Computed values

Q: What does PBE give for orthorhombic Pb2BiTaO6 in Amm2 ((001) biaxial strain, ε_∥ = +2.4%, ε_⊥ = 0) (remark: doubtful)?
A: The electron band mass is 0.54 m0.

Task: estimate the SevenNet-l3i5 (machine-learned potential) result for orthorhombic calcium sulphate in Pmn21.
Answer: formation energy from the elements -2.18 eV atom⁻¹
Measurements on CaSO4 (orthorhombic, Cmcm) find a formation enthalpy of -1434.1 kJ/mol (298 K).